| Compound | Symmetry | Method | Volume per atom [A^3/atom] |
|---|---|---|---|
| Ag2SiS3 | Cmc21 | r2SCAN meta-GGA | 21 |
| CaGa2N2 | P-6m2 | r2SCAN meta-GGA | 13 |